{"formula": "V2SiO5", "sg": "Fddd", "xc": "Boltzmann equation in r2SCAN+U", "remark": "without scattering by spins", "lattice thermal conductivity anisotropy κ_max/κ_min at 300 K (r2SCAN+U, BTE)": 2.47, "minimum over directions of the lattice thermal conductivity κ_l at 300 K from Boltzmann transport using r2SCAN with a Hubbard U correction [W/m·K]": 6.87, "mean phonon thermal conductivity κ_ph at 300 K calculated using r2SCAN with a Hubbard U correction [W/m·K]": 13.2}